Crystal & Space group & System & Functional & Remark & Result \\
\hline
Na2CdSTe & P3m1 & (11-20) surface plane, 6.8 Å film & N12-SX & - & electron affinity 2.58 eV \\
palladium germanide (Pd2Ge) & I4/mmm & (1 0 0) surface plane, 13.9 Å film & HSE & - & work function 4.67 eV \\
intermetallic YCuZn & P-62m & (10-10) surface plane, 6.1 Å film & HSE & doubtful: it includes the strain energy of another functional's geometry & surface energy 1.44 J/m2 \\
intermetallic Mg4AgGa5 & P4/mmm & - & vdW-DF2 & doubtful: it includes the strain energy of another functional's geometry & formation energy 0.01 eV/atom \\
ordered Ba0.75Sr0.25RhCoSn2 & I4mm & - & PET-OMat-S (machine-learned potential) & - & formation energy -0.36 eV/atom \\
intermetallic PtNi2Cu3 & P-6m2 & - & SevenNet-0 (machine-learned potential) & - & elastic constant C44 38.50 GPa; Poisson's ratio (Hill average) 0.382; longitudinal speed of sound in a polycrystal 4.519 km/s; transverse speed of sound in a polycrystal 1.975 km/s; elastic Debye temperature 287.8 K \\
cristobalite-type PNO & I212121 & neutral vacant phosphorus site, 48-atom cell & HSE & - & calculated widest gap near the Fermi level 1.947 eV; calculated gap between filled and empty levels 1.050 eV; net spin moment of the cell 1 μB; largest spin moment on one atom 0.322 μB \\
Ga2NP & P1 & - & GW (G0W0 from r2SCAN) & - & calculated band gap 1.32 eV \\
ruthenium gallium boride (Ru2GaB) & C2/c & - & HSE & - & density of states within about 0.4 eV of the Fermi level 0.265 states/eV per atom \\
ruthenium nickel silicide (Ru4NiSi5) & C2/m & (1 0 0) surface plane, 17.6 Å film & TM & doubtful: it includes the strain energy of another functional's geometry & surface energy 2.24 J/m2 \\
strontium indium rhodium oxide (Sr3InRhO6) & R-3c & tin at the rhodium position, 1 in 4 & r2SCAN+rVV10 & - & substitution energy 0.22 eV \\
K3Ba6Bi2SbO3 & C2/m & - & r2SCANh & - & calculated band gap 0.93 eV \\